Computed values

* Ta4NbW3Ir2 (Amm2): rMS-RPBEl (remark: doubtful: it includes the strain energy of another functional's geometry) energy of mixing from Ta2W2Ir and Ta2Nb2Ir in the I4/mmm structure -22.41 meV/atom